{"compound": "Ta6MoIr", "space_group": "I4/mmm", "method": "r2SCAN", "mean Bader effective charge Q_B of Ta [e]": 0.39, "mean Bader effective charge Q_B of Mo [e]": -0.38, "mean Bader effective charge Q_B of Ir [e]": -1.94}
{"compound": "Cs3Ce2AcSe6 (cesium cerium actinium selenide)", "space_group": "#12", "method": "r²SCAN+rVV10", "shortest Ce–Se distance [Å]": 3.01, "shortest Ac–Se distance [Å]": 3.11, "shortest Cs–Se distance [Å]": 3.58}
{"compound": "K3MoOS4H", "space_group": "#31", "method": "r²SCAN+rVV10", "pressure coefficient of the band gap dE_g/dP [meV/GPa]": -54.4, "theoretical volume deformation potential of the band gap a_V [eV]": 1.17, "theoretical volume deformation potential of the minimum direct band gap [eV]": 1.17, "incompressibility K [GPa]": 21.5}
{"compound": "Ta4Ir", "space_group": "I4/m", "method": "r2SCAN", "CIE L*": 82, "color coordinate a*": -1, "color parameter b*": 3, "C* value in CIELAB color space": 3}